Hg2CdS3 (space group Cc), Hg-on-S antisite defect by a hydrogen-like model (on r2SCAN+rVV10's band mass) (remark: a hydrogen-like estimate) → defect's donor level by DD-RSH-CAM, below the conduction-band bottom 0.00 eV, defect's deepest level by DD-RSH-CAM, from the nearer band edge 0.02 eV
wurtzite ZnO (space group P63mc), F at an interstitial site by the study of a defect in DD-RSH-CAM (with r2SCAN's lattice and size correction) → defect's donor level by DD-RSH-CAM, below the conduction-band bottom 3.24 eV, defect's acceptor level by DD-RSH-CAM, above the valence-band top 2.11 eV, defect's deepest level by DD-RSH-CAM, from the nearer band edge 1.81 eV